Computed values

When the intermediate in the aqueous cleavage of the Si-O bond of Si(OH)-O at a corner of the cube Si8O12, whose other corners bear H (a cluster model of SiO2) by F⁻ (3 further explicit waters, etchant at 1 mol/L, associative path; at this point: adduct) is calculated with B3LYP-D4/C-PCM, the Si–O distance to the leaving group is 1.660 Å, the Si–F distance to the incoming group is 1.928 Å and the angle between the newly bound group and the leaving group at the reaction center is 84 deg.
When the tetragonal (P42/nmc) phase of ZrO2 doped with Be on 3.12% of cation sites, with 1.56% of the O sites vacant for charge compensation (fully relaxed, single Zr31BeO63 SQS) is calculated with HSE06 (remark: not checked against measurements; the tetragonal cell is distorted, and is tetragonal only on average; the cell is held, and may deform if free), the direction-averaged optical permittivity is 4.62.
When H adatom on a freestanding GaSe monolayer is calculated with HSE06 (remark: the same atoms are lower as another defect; not checked against measurements), the binding energy of the free neutral atom to the sheet (positive if bound) is 0.28 eV.
We ran LC-ωPBE on a C dangling bond (backed by three Si) near the interface of SiO2 on the polar faces of 4H-SiC (0.8 Å into the 4H-SiC from interface 2, the C face, (000-1), of 4H-SiC against SiO2, total charge 0, reaction: C• + HF → C-F + H) (remark: one path at one site in one model; not checked against measurements) and found that its activation barrier in the forward direction is 3.07 eV, its reverse energy barrier is 1.19 eV and its energy of reaction (final minus initial state) is 1.88 eV.
We ran r2SCAN+rVV10//rev-vdW-DF2 on the molybdenum film growth reaction Mo(CH2CHCHCH2)3(g) + 6 N2H4(g) → Mo(s) + 12 HCN(g) + 15 H2(g) (remark: this method missed its lab check, putting depositions too far uphill) and found that its ΔE_rxn (electronic) is 15.26 eV, its ΔG at 200 °C with each gas at 1 bar is -2.17 eV, its ΔG at 300 °C with each gas at 1 bar is -4.98 eV and its ΔG at 400 °C with each gas at 1 bar is -7.82 eV.
We ran HSE06 on H interstitial in a stack of monoclinic HfO2(010) between two Pt(111) electrodes (d = 1.7 Å from the electrode's outermost plane, interface 1, 9.4×10¹³ cm^-2) (remark: one site in one model; run without spin; only its sign was checked against measurements) and found that its ΔΦ_e, positive for increasing effective work function is -0.05 eV.
When 4L WSe2 (AbA/CaC/AbA/BaB) (anion positions in capital letters, lowest atomic plane first) is calculated with r2SCAN+rVV10, the interlayer distance between the facing atomic planes of layers 1 and 2 from the bottom is 3.278 Å, the interlayer distance between the facing atomic planes of layers 2 and 3 from the bottom is 3.273 Å and the interlayer distance between the facing atomic planes of layers 3 and 4 from the bottom is 3.263 Å.
When the gas-phase dissociation Mo(NtBu)H2⁺ → Mo(NtBu)H⁺ + H is calculated with ωB97M-V//ωB97X-D3(BJ) (remark: not checked against measurements), the ΔE_diss(0 K) is 2.52 eV.
When the aqueous cleavage of the In-O bond of In(OH)2(H2O)-OZn(OH)(H2O)2 (a cluster model of an oxide of In, Ga, Zn or Sn, such as IGZO or ITO) by oxalic acid (extra explicit waters: 3, etchant: 1 M, path: new group binds to the metal first) is calculated with r2SCAN-D4/SMD//B3LYP-D4 (remark: this method missed its lab check; the change with temperature is unreliable; the metal has fewer neighbors than in many solids, so may react far more easily than its film; the metal may hold too few waters; ωB97M-V's barriers on metals are below measured ones; forms with a further bridge, which can be much lower, were left out), the decadic logarithm of the Eyring–Polanyi rate per bond in s⁻¹ at 80 °C with etchant at 1 mol dm⁻³ is 6.9.
We ran ωB97M-V//r2SCAN+rVV10 on HfCl4 adsorbed on a full inhibitor layer of pivalic acid (bound by tBuCOOH + OH* → C5H9O2* + H2O; 2.8 per nm²) on amorphous SiO2 with 4.1 OH per nm² (1.45 nm² cell) (remark: not checked against measurements; one patch of a glass that a learned potential made; the slab has a lower form) and found that its energy of molecular adsorption, with negative values meaning bound is -1.34 eV.
We ran transition-state theory on rev-vdW-DF2//r2SCAN+rVV10 on MoCl5 adsorbed on a full inhibitor layer of acetic acid (bound by AcOH + OH* → C2H3O2* + H2O; 5.4 per nm²) on a-Al2O3 (7.2 OH/nm²) (slab cell with a surface area of 1.11 nm²) (remark: not checked against measurements; one patch of a glass that a learned potential made; the reference layer relaxed to a lower form; the slab has a lower form; with estimated vibrations) and found that its Arrhenius parameter E_a of molecular desorption at 400 °C is 0.84 eV, its log10 k_des (k_des in s⁻¹) for desorption of the intact molecule at 250 °C is 11.3 and its log10 k_des (k_des in s⁻¹) for desorption of the intact molecule at 400 °C is 13.1.
When an adsorbed Ag monomer on Si(100)-(2×1) with one H at each end of every surface dimer is calculated with transition-state theory on rev-vdW-DF2 with r2SCAN+rVV10's prefactor (remark: the same calculation in r2SCAN+rVV10 missed its lab check on barriers; it lies within the top layers, so is no ordinary adatom), the adatom hop rate per path along the easy diffusion direction at 25 °C is 3.3e+10 s⁻¹.
When a Hf-for-Sc substitution (HfSc) in ordered Sc0.125Al0.875N (No. 8) (ordered alloy) is calculated with r2SCAN, the nearest-neighbour Hf–N distance, charge state 0 is 2.03 Å and the off-center displacement of Hf (charge state 0) is 0.14 Å.
When D022 TaPd3 (No. 139) (at the r2SCAN equilibrium geometry) is calculated with r2SCAN with spin–orbit coupling + Boltzmann transport with a constant mean free path (remark: the same calculation in r2SCAN missed its lab check), the single-band carrier concentration at 295 K from the absolute value of the mean R_H is 3.67 ×10²² cm⁻³ and the ratio of Hall mobility to mean free path (in nm) at 295 K is 1.11 cm²/Vs.
We ran RPBE on N hopping between interstitial positions in face-centered cubic Al (path: the lowest for long-range travel) (remark: the same calculation in PBEsol missed its lab check) and found that its lowest eigenvalue of the saddle-point elastic dipole tensor relative to the orientation-averaged ground state (positive for lattice expansion) is -3.2 eV, its middle principal value of the elastic dipole difference between the transition state and the orientational average of the ground state, positive for expansion is 1.4 eV and its maximum eigenvalue of the elastic dipole difference P_saddle − ⟨P_gs⟩, with ⟨ ⟩ the average over orientations (positive = expansive) is 1.5 eV.
We ran LDA + Kubo-Greenwood on PBEsol geometries on anti-site disordering in CuAl2 (No. 140) (degree of long-range order η = 0.74, 1 for perfect order, 0 for a random alloy, no lattice vibrations, isotropic average) (remark: not checked against measurements) and found that its ρ_0 is 14.7 uOhm cm.
When an N atom (bonded to C and Ta) of gaseous (tert-butylimido)tris(dimethylamido)tantalum (Ta(NtBu)(NMe2)3) (gas phase, single molecule) is calculated with r2SCAN ΔSCF on r2SCAN+rVV10 geometries (remark: its lab check passed, but lacked some of these elements), the N 1s CEBE (vs. vacuum, calibrated to one measured line) is 401.70 eV, the ΔBE(N 1s) vs. gas-phase NH3 (reference N bonded to 3 H) is -3.82 eV, the ΔBE_initial(N 1s) vs. N bonded to 3 H in NH3(g) is -0.95 eV and the final-state contribution to the N 1s core-level shift relative to N bonded to 3 H in gas-phase NH3 is -2.87 eV.
We ran ωB97X-D3(BJ) on gaseous ZnMe(nPr)⁺ (doublet, cation of: methyl(propyl)zinc) and found that its zero-point vibrational energy is 3.446 eV.
When the activated complex in the gas-phase reaction between MoOCl4 and cyclic OSiH2OSiH2OSiH2 yielding MoO(OSiH2OSiH2OSiH2Cl)Cl3 (singlet path; second reactant: a molecular model of a siloxane ring of three Si; surface modeled: silica) is calculated with ωB97X-D3(BJ), the r(Si–Cl) for the bond being formed is 2.29 Å and the Mayer bond order of the forming Si-Cl bond is 0.70.
When a surface Ti atom (bonded to 8 Si, and to O of the adsorbate; 0.1 Å above the adsorbate-free surface's top heavy atom; one of 2 alike) beside intact adsorbed MoO2Cl2 on pristine (001) facet of C54-type TiSi2 (surface concentration Γ = 0.64 nm⁻²) is calculated with r2SCAN+rVV10 (remark: the thin slab distorts; the surface is metastable, as it has a lower form; partly dissociated, with a bond stretched by over 18%; at best metastable, as a reacted form is lower), the min. Ti-Si bond distance is 2.65 Å, the largest bonded Ti–Si distance is 2.87 Å and the surface–adsorbate Ti–O bond length is 1.87 Å.
We ran r2SCAN on an O atom (bonded to 2 Ga and 1 Zn at 1.82 to 2.05 Å) (the lower in coupling of 2 such) in a-Ga-Zn-O (cation ratio Ga:Zn = 5:1) (sample 2, generated by quenching, no defect introduced) (remark: such values missed their lab check; a learned potential made the glass) and found that its ¹⁷O C_Q is 5.52 MHz and its electric-field-gradient (EFG) asymmetry η is 0.49.
When (0001) cleavage through a layer of substitutional Se on Co sites in Co (No. 194) (4.78 Se atoms/nm² (1 per 4 primitive surface cells), charge-neutral supercell, cleaved between atomic layers 1.98 Å apart) is calculated with PBEsol (remark: not checked against measurements), the relaxed work of separation W_sep (both surfaces combined) is 3.57 J/m2.
When CCHCHC(CC)CC* dissociation into CCHCHCCC* and C2* on Ru(10-11) is calculated with rev-vdW-DF2 (remark: the barrier may be far too high, as the path may not begin at the reactant's lowest pose), the C–C separation in the transition state of the bond undergoing scission is 2.13 Å, the abs(ν_imag) at the TS, rigid slab is 312 cm-1, the net Bader charge on the adsorbate in the activated complex is -2.04 e and the ZPE correction to the forward barrier is -0.08 eV.
When the gas-phase reaction Cu(hfac)2 → Cu(hfac)(CF3) + CF3C(O)CHCO (hfac: hexafluoroacetylacetonate) is calculated with ωB97M-V//PBE0-D3(BJ) (remark: not checked against measurements), the ΔH_rxn at 298 K is 243.1 kJ mol⁻¹.